NiAs-type scandium monotelluride | DFT (PBEsol) | smallest principal plasma frequency: 2.94 eV | max. eigenvalue of the ωp tensor: 3.65 eV | plasma frequency for light polarized along a: 2.94 eV | plasma energy along the b direction: 2.94 eV | ħω_p,c: 3.65 eV | rms Fermi velocity: 3.46 10⁵ m/s
orthorhombic Ca₂LaGa₄ (Immm, orthorhombic) | DFT (r2SCAN) | smallest principal plasma frequency: 1.61 eV | max. eigenvalue of the ωp tensor: 3.51 eV | plasma frequency for light polarized along a: 3.03 eV | plasma energy along the b direction: 3.51 eV | ħω_p,c: 1.61 eV | rms Fermi velocity: 3.95 10⁵ m/s
Hf3AlN (Cmcm) | r2SCAN+rVV10 | smallest principal plasma frequency: 1.90 eV | max. eigenvalue of the ωp tensor: 5.66 eV | plasma frequency for light polarized along a: 5.66 eV | plasma energy along the b direction: 1.90 eV | ħω_p,c: 3.38 eV | rms Fermi velocity: 4.65 10⁵ m/s
monoclinic Ba₄Sn₂Bi₅ (P2/m, monoclinic) | r2SCAN+rVV10 | smallest principal plasma frequency: 2.31 eV | max. eigenvalue of the ωp tensor: 4.02 eV | plasma frequency for light polarized along a: 3.73 eV | plasma energy along the b direction: 2.31 eV | ħω_p,c: 4.02 eV | rms Fermi velocity: 6.04 10⁵ m/s
cubic CaSc₃AsSe₃ (Pm3̄m, cubic) | DFT (r2SCAN) | smallest principal plasma frequency: 4.17 eV | max. eigenvalue of the ωp tensor: 4.17 eV | plasma frequency for light polarized along a: 4.17 eV | plasma energy along the b direction: 4.17 eV | ħω_p,c: 4.17 eV | rms Fermi velocity: 5.85 10⁵ m/s
tetragonal La₂Rh₂Sn (P4/mbm, tetragonal) | DFT (r2SCAN) | smallest principal plasma frequency: 3.31 eV | max. eigenvalue of the ωp tensor: 3.75 eV | plasma frequency for light polarized along a: 3.31 eV | plasma energy along the b direction: 3.31 eV | ħω_p,c: 3.75 eV | rms Fermi velocity: 4.35 10⁵ m/s
tetragonal ScCoGa₅ (P4/mmm, tetragonal) | DFT (r2SCAN) | smallest principal plasma frequency: 3.69 eV | max. eigenvalue of the ωp tensor: 5.19 eV | plasma frequency for light polarized along a: 5.19 eV | plasma energy along the b direction: 5.19 eV | ħω_p,c: 3.69 eV | rms Fermi velocity: 6.86 10⁵ m/s
L12 Ni3Ge (Pm-3m) | DFT (PBEsol) | smallest principal plasma frequency: 1.78 eV | max. eigenvalue of the ωp tensor: 1.78 eV | plasma frequency for light polarized along a: 1.78 eV | plasma energy along the b direction: 1.78 eV | ħω_p,c: 1.78 eV | rms Fermi velocity: 1.53 10⁵ m/s
orthorhombic Cu₂SnTe₂S (Imm2, orthorhombic) | DFT (r2SCAN) | smallest principal plasma frequency: 1.29 eV | max. eigenvalue of the ωp tensor: 1.86 eV | rms Fermi velocity: 3.70 10⁵ m/s | ρλ: 84.3 10⁻¹⁶ Ω m² | ρλ along the best axis: 59.4 10⁻¹⁶ Ω m² | worst-axis ρλ product: 108.7 10⁻¹⁶ Ω m²
orthorhombic HfTiZnN (Cmcm, orthorhombic) | DFT (r2SCAN) | smallest principal plasma frequency: 2.81 eV | max. eigenvalue of the ωp tensor: 4.45 eV | plasma frequency for light polarized along a: 4.45 eV | plasma energy along the b direction: 2.84 eV | ħω_p,c: 2.81 eV | rms Fermi velocity: 3.71 10⁵ m/s
orthorhombic LaNiGe₂ (Cmcm, orthorhombic) | DFT (r2SCAN) | smallest principal plasma frequency: 3.24 eV | max. eigenvalue of the ωp tensor: 4.64 eV | plasma frequency for light polarized along a: 4.54 eV | plasma energy along the b direction: 3.24 eV | ħω_p,c: 4.64 eV | rms Fermi velocity: 5.36 10⁵ m/s
Nb2Te (C2/m) | DFT (r2SCAN) | smallest principal plasma frequency: 1.90 eV | max. eigenvalue of the ωp tensor: 2.31 eV | plasma frequency for light polarized along a: 2.30 eV | plasma energy along the b direction: 2.21 eV | ħω_p,c: 1.91 eV | rms Fermi velocity: 2.65 10⁵ m/s
rhombohedral Sc₃Ti₅N₈ (R3̄m, rhombohedral) | DFT (r2SCAN) | smallest principal plasma frequency: 5.10 eV | max. eigenvalue of the ωp tensor: 5.25 eV | plasma frequency for light polarized along a: 5.25 eV | plasma energy along the b direction: 5.25 eV | ħω_p,c: 5.10 eV | rms Fermi velocity: 5.40 10⁵ m/s
orthorhombic Y₄Ir₃Ge (Pmm2, orthorhombic) | DFT (r2SCAN) | smallest principal plasma frequency: 1.51 eV | max. eigenvalue of the ωp tensor: 3.29 eV | plasma frequency for light polarized along a: 3.29 eV | plasma energy along the b direction: 2.47 eV | ħω_p,c: 1.51 eV | rms Fermi velocity: 3.29 10⁵ m/s
orthorhombic Nd₆Zn₅ (Immm, orthorhombic) | DFT (r2SCAN) | smallest principal plasma frequency: 2.78 eV | max. eigenvalue of the ωp tensor: 3.00 eV | plasma frequency for light polarized along a: 3.00 eV | plasma energy along the b direction: 2.93 eV | ħω_p,c: 2.78 eV | rms Fermi velocity: 2.93 10⁵ m/s
Ti2Ge (P-62m) | r2SCAN+rVV10 | smallest principal plasma frequency: 1.62 eV | max. eigenvalue of the ωp tensor: 4.00 eV | plasma frequency for light polarized along a: 1.62 eV | plasma energy along the b direction: 1.62 eV | ħω_p,c: 4.00 eV | rms Fermi velocity: 2.90 10⁵ m/s
trigonal Co₂Al₂Si (P3̄m1, trigonal) | DFT (r2SCAN) | smallest principal plasma frequency: 4.12 eV | max. eigenvalue of the ωp tensor: 5.38 eV | plasma frequency for light polarized along a: 5.38 eV | plasma energy along the b direction: 5.38 eV | ħω_p,c: 4.12 eV | rms Fermi velocity: 4.52 10⁵ m/s
orthorhombic Sr₃Ni₇N₄ (Immm, orthorhombic) | DFT (r2SCAN) | smallest principal plasma frequency: 0.30 eV | max. eigenvalue of the ωp tensor: 2.14 eV | plasma frequency for light polarized along a: 2.14 eV | plasma energy along the b direction: 1.11 eV | ħω_p,c: 0.30 eV | rms Fermi velocity: 1.83 10⁵ m/s
tetragonal La₂SbO (P4/nmm, tetragonal) | DFT (r2SCAN) | smallest principal plasma frequency: 1.32 eV | max. eigenvalue of the ωp tensor: 3.82 eV | plasma frequency for light polarized along a: 3.82 eV | plasma energy along the b direction: 3.82 eV | ħω_p,c: 1.32 eV | rms Fermi velocity: 4.30 10⁵ m/s
Ti4N3 (R-3m) | DFT (r2SCAN) | smallest principal plasma frequency: 3.29 eV | max. eigenvalue of the ωp tensor: 3.96 eV | plasma frequency for light polarized along a: 3.29 eV | plasma energy along the b direction: 3.29 eV | ħω_p,c: 3.96 eV | rms Fermi velocity: 3.27 10⁵ m/s
L21 MgNi₂Sn | DFT (r2SCAN) | smallest principal plasma frequency: 6.54 eV | max. eigenvalue of the ωp tensor: 6.54 eV | plasma frequency for light polarized along a: 6.54 eV | plasma energy along the b direction: 6.54 eV | ħω_p,c: 6.54 eV | rms Fermi velocity: 7.03 10⁵ m/s
orthorhombic Ta₆Nb₅Rh (Immm, orthorhombic) | DFT (r2SCAN) | smallest principal plasma frequency: 5.35 eV | max. eigenvalue of the ωp tensor: 6.88 eV | plasma frequency for light polarized along a: 5.35 eV | plasma energy along the b direction: 6.88 eV | ħω_p,c: 5.57 eV | rms Fermi velocity: 5.10 10⁵ m/s
tetragonal V₃B₂ (P4/mbm, tetragonal) | DFT (r2SCAN) | smallest principal plasma frequency: 3.65 eV | max. eigenvalue of the ωp tensor: 4.66 eV | plasma frequency for light polarized along a: 3.65 eV | plasma energy along the b direction: 3.65 eV | ħω_p,c: 4.66 eV | rms Fermi velocity: 4.42 10⁵ m/s
Ca2LaCu6 (P6/mmm) | DFT (r2SCAN) | smallest principal plasma frequency: 4.00 eV | max. eigenvalue of the ωp tensor: 4.97 eV | plasma frequency for light polarized along a: 4.97 eV | plasma energy along the b direction: 4.97 eV | ħω_p,c: 4.00 eV | rms Fermi velocity: 5.50 10⁵ m/s